fcc Cu Σ5(210)[001] STGB (Se on a host site at the boundary), 30-site bicrystal (narrowest width 3.6 Å, GBs 12 Å apart) with one Se per 0.14 nm² of GB, stretched normal to the GB plane at 0 K with the lateral cell vectors frozen by DFT-r2SCAN (remark: not checked against measurements; the boundary with Se gave way in part first, so it may depend much on the loading steps) -> relative change in ideal tensile strength, (σ_max − σ_max(clean GB))/σ_max(clean GB) -24.4 %